rhombohedral Mg₂In₂S₅ (space group R3m)
functional: r2SCAN+rVV10
electrons per atom (filled shells, In 5s): 0.9
band centre from the valence band top (filled shells, In 5s): -6.27 eV
electrons per atom (filled shells, In 5p): 1.5
electrons per atom (filled shells, S 3p): 5.0
band centre from the valence band top (filled shells, S 3p): -2.17 eV

hexagonal LaGe₃ (space group P6₃/mmc)
functional: r2SCAN
electrons per atom (filled shells, Ge 4p): 2.5
band centre from the Fermi level (filled shells, Ge 4p): -3.44 eV

orthorhombic CH₃I (space group Pnma)
functional: r2SCAN+rVV10
electrons per atom (filled shells, C 2p): 3.4
band centre from the valence band top (filled shells, C 2p): -4.72 eV
electrons per atom (filled shells, H 1s): 0.6
band centre from the valence band top (filled shells, H 1s): -5.41 eV
electrons per atom (filled shells, I 5p): 5.0
band centre from the valence band top (filled shells, I 5p): -1.25 eV

Zr4Ga5Al (space group P4/m)
functional: r2SCAN
electrons per atom (filled shells, Zr 4d): 3.2
band centre from the Fermi level (filled shells, Zr 4d): -1.90 eV
electrons per atom (filled shells, Ga 4s): 1.1
band centre from the Fermi level (filled shells, Ga 4s): -6.37 eV
electrons per atom (filled shells, Ga 4p): 2.1
band centre from the Fermi level (filled shells, Ga 4p): -2.87 eV

orthorhombic YTaPt₂Sn₂ (space group Pmn2₁)
functional: r2SCAN
electrons per atom (filled shells, Sn 5s): 1.4
band centre from the valence band top (filled shells, Sn 5s): -7.76 eV
electrons per atom (filled shells, Sn 5p): 3.0
band centre from the valence band top (filled shells, Sn 5p): -2.85 eV

triclinic C₁₀H₇BrN₂O₂ (space group P-1)
functional: r2SCAN+rVV10
electrons per atom (filled shells, C 2p): 2.6
band centre from the valence band top (filled shells, C 2p): -5.72 eV
electrons per atom (filled shells, H 1s): 0.7
band centre from the valence band top (filled shells, H 1s): -7.00 eV
electrons per atom (filled shells, O 2p): 4.4
band centre from the valence band top (filled shells, O 2p): -5.11 eV

orthorhombic AgNi₂CoF₈ (space group Cmmm)
functional: r2SCAN+U
electrons per atom (filled shells, F 2p): 5.7
band centre from the valence band top (filled shells, F 2p): -4.21 eV

monoclinic NbSBr₃ (space group C2/c)
functional: r2SCAN+rVV10
electrons per atom (filled shells, Nb 4d): 3.8
electrons per atom (filled shells, S 3p): 4.0
band centre from the valence band top (filled shells, S 3p): -4.28 eV
electrons per atom (filled shells, Br 4p): 5.3
band centre from the valence band top (filled shells, Br 4p): -2.88 eV

Mn2ZnGe (space group P4/mmm)
functional: r2SCAN
electrons per atom (filled shells, Mn 3d): 5.8
band centre from the Fermi level (filled shells, Mn 3d): -2.64 eV
electrons per atom (filled shells, Zn 3d): 9.9
band centre from the Fermi level (filled shells, Zn 3d): -7.70 eV
electrons per atom (filled shells, Ge 4s): 1.6
band centre from the Fermi level (filled shells, Ge 4s): -9.44 eV

monoclinic CsCuZrBr₆ (space group C2)
functional: r2SCAN+rVV10
electrons per atom (filled shells, Cs 5p): 6.0
band centre from the valence band top (filled shells, Cs 5p): -7.89 eV
electrons per atom (filled shells, Cu 3d): 9.8
band centre from the valence band top (filled shells, Cu 3d): -0.90 eV
electrons per atom (filled shells, Zr 4d): 2.5
electrons per atom (filled shells, Br 4p): 5.4

hexagonal TiNiP (space group P-62m)
functional: r2SCAN
electrons per atom (filled shells, Ti 3d): 3.1
band centre from the Fermi level (filled shells, Ti 3d): -2.63 eV
electrons per atom (filled shells, Ni 3d): 8.8
band centre from the Fermi level (filled shells, Ni 3d): -2.75 eV
electrons per atom (filled shells, P 3p): 3.9
band centre from the Fermi level (filled shells, P 3p): -5.33 eV

monoclinic Ca₂Rh₂Bi (space group C2/c)
functional: r2SCAN
electrons per atom (filled shells, Rh 4d): 8.7
band centre from the Fermi level (filled shells, Rh 4d): -1.96 eV
electrons per atom (filled shells, Bi 6s): 1.8
band centre from the Fermi level (filled shells, Bi 6s): -11.60 eV
electrons per atom (filled shells, Bi 6p): 3.8
band centre from the Fermi level (filled shells, Bi 6p): -3.46 eV

C22H18CuN2O18Yb2 (space group P-1)
functional: r2SCAN+rVV10
electrons per atom (filled shells, O 2p): 4.7
band centre from the valence band top (filled shells, O 2p): -3.85 eV

AlGeTe3 (space group Cmc21)
functional: r2SCAN+rVV10
electrons per atom (filled shells, Al 3p): 1.9
electrons per atom (filled shells, Ge 4s): 1.7
band centre from the Fermi level (filled shells, Ge 4s): -7.65 eV
electrons per atom (filled shells, Ge 4p): 2.3
electrons per atom (filled shells, Te 5s): 1.7
band centre from the Fermi level (filled shells, Te 5s): -10.91 eV

monoclinic Nb₂NiS₆ (space group C2/m)
functional: r2SCAN+rVV10
electrons per atom (filled shells, Ni 3d): 8.7
band centre from the Fermi level (filled shells, Ni 3d): -2.14 eV
electrons per atom (filled shells, Nb 4d): 3.9
electrons per atom (filled shells, S 3p): 4.4
band centre from the Fermi level (filled shells, S 3p): -3.34 eV

Rb2AgCrSe4 (space group Fddd)
functional: r2SCAN+rVV10
electrons per atom (filled shells, Se 4p): 4.7
band centre from the Fermi level (filled shells, Se 4p): -2.30 eV

GeVO2 (space group C2/m)
functional: r2SCAN+U
electrons per atom (filled shells, O 2p): 5.0
band centre from the Fermi level (filled shells, O 2p): -5.05 eV

orthorhombic BiMgTaO₅ (space group Pbca)
functional: r2SCAN
electrons per atom (filled shells, Bi 6s): 1.7
band centre from the valence band top (filled shells, Bi 6s): -8.00 eV
electrons per atom (filled shells, Bi 6p): 1.4
band centre from the valence band top (filled shells, Bi 6p): -3.48 eV
electrons per atom (filled shells, Ta 5d): 2.3
band centre from the valence band top (filled shells, Ta 5d): -3.85 eV

tetragonal LaAuAl₃ (space group I4mm)
functional: r2SCAN
electrons per atom (filled shells, La 5d): 2.3
band centre from the Fermi level (filled shells, La 5d): -2.19 eV
electrons per atom (filled shells, La 4f): 0.2
band centre from the Fermi level (filled shells, La 4f): -1.64 eV
electrons per atom (filled shells, Au 5d): 9.5
band centre from the Fermi level (filled shells, Au 5d): -5.72 eV

monoclinic Ta₂Cr₄Zn₃N₃ (space group C2/c)
functional: r2SCAN
electrons per atom (filled shells, N 2p): 4.2
band centre from the Fermi level (filled shells, N 2p): -6.49 eV

C16H28N10O10Zn (space group P-1)
functional: r2SCAN+rVV10
electrons per atom (filled shells, Zn 3d): 10
band centre from the valence band top (filled shells, Zn 3d): -3.92 eV
electrons per atom (filled shells, C 2p): 2.6
band centre from the valence band top (filled shells, C 2p): -5.40 eV
electrons per atom (filled shells, O 2p): 4.9
band centre from the valence band top (filled shells, O 2p): -3.83 eV

tetragonal Cs₃PdH₅ (space group P4/mbm)
functional: r2SCAN
electrons per atom (filled shells, Cs 5p): 6.0
band centre from the valence band top (filled shells, Cs 5p): -8.59 eV
electrons per atom (filled shells, Pd 4d): 9.3
band centre from the valence band top (filled shells, Pd 4d): -1.92 eV
electrons per atom (filled shells, H 1s): 1.4
band centre from the valence band top (filled shells, H 1s): -2.14 eV

C18H24MgN2O10 (space group P-1)
functional: r2SCAN+rVV10
electrons per atom (filled shells, N 2p): 3.7
band centre from the valence band top (filled shells, N 2p): -6.00 eV
electrons per atom (filled shells, H 1s): 0.6
band centre from the valence band top (filled shells, H 1s): -6.07 eV
electrons per atom (filled shells, C 2p): 2.7
band centre from the valence band top (filled shells, C 2p): -4.91 eV

monoclinic UPu₅P₆ (space group C2/m)
functional: r2SCAN
electrons per atom (filled shells, P 3p): 3.5
band centre from the Fermi level (filled shells, P 3p): -2.43 eV